compound, symmetry, theory, remark, excess enthalpy over a mechanical mixture of Cm Mg2GeO2Se2 and Cm Mg2SnO2Se2 [meV/atom]
ordered Mg2Sn0.5Ge0.5O2Se2, No. 8, SevenNet-l3i5 (machine-learned potential), doubtful: the cell and its end members may not have kept one structure, -15.87